Computed values

Within HSE06 on r2SCAN geometries, an O atom (bonded to 1 In and 2 Ga; to 2 In and 1 Ga without the defect; 1.63 Å from the defect) at interstitial H (charge -1; as a hydroxyl; nearest metals Ga at 2.2 Å, In at 2.5 Å, Zn at 2.6 Å, Ga at 2.7 Å and Ga at 2.8 Å) in amorphous InGaZnO4 (cooled at 3 K/ps) (remark: such values missed their lab check; a learned potential made the glass; it may ionize in a larger cell; metals trap two of the electrons, and in HSE06 such forms are almost never as stable as charge +1; includes a lasting rearrangement of the glass) is found to have a ¹⁷O QCC (C_Q) of -4.17 MHz.

The reaction O-H* + HfCpCl3 → O-HfCl3* + CpH (HfCpCl3 = trichloro(cyclopentadienyl)hafnium) at a full inhibitor layer of (dimethylamino)trimethylsilane (bound by SiMe3(NMe2) + H* → SiC3H9* + C2H7N; 2.8 per nm²) on OH-terminated amorphous SiO2 (4.1 OH nm⁻²) (1.45 nm² cell, gas at 10 Pa) was studied in transition-state theory on optB88-vdW//r2SCAN+rVV10 (remark: not checked against measurements; a higher saddle may lie on the way; one patch of a glass that a learned potential made; the slab has a lower form; with estimated vibrations), where its log10[k(250 °C)/s⁻¹] for the adsorbed precursor state reacting equals -15.3.

Within RPBE//rev-vdW-DF2, MeCp adsorbed on Ru(0001) (remark: the same calculation in rev-vdW-DF2 missed its lab check) is found to have an E_f (vs. CH4(g), H2(g)) of 6.34 eV.

Within DFT (PBEsol), the band of the scissor of CH2 bonded to C and Zn (one mode per cell) at the reacting site after the step O-H* + ZnEt2 → O-ZnEt* + C2H6 on hydroxylated (-111) face of monoclinic-phase HfO2 with singly coordinated OH at 2.3 nm⁻² and bridging OH at 2.3 nm⁻² (1.3 nm² cell) (remark: such values missed their lab check in r2SCAN+rVV10; the product may have lower forms) is found to have a wave number (harmonic) of 1386 1/cm.

Within r2SCAN+rVV10//rev-vdW-DF2, Mo(110) slab with a SiH adsorbate layer (1.12 nm² cell) is found to have an E_form per adsorbate (mean, 0.9 nm⁻², reference states SiH4(g), H2(g)) of -1.63 eV, an E_form per adsorbate (mean, 2.7 nm⁻², reference states SiH4(g), H2(g)) of -1.68 eV, an E_form per adsorbate (mean, 5.3 nm⁻², reference states SiH4(g), H2(g)) of -1.70 eV, an E_form per adsorbate (mean, 8.0 nm⁻², reference states SiH4(g), H2(g)) of -1.68 eV, an E_form per adsorbate (mean, 10.7 nm⁻², reference states SiH4(g), H2(g)) of -1.57 eV and an E_form per adsorbate (mean, 12.5 nm⁻², reference states SiH4(g), H2(g)) of -1.38 eV.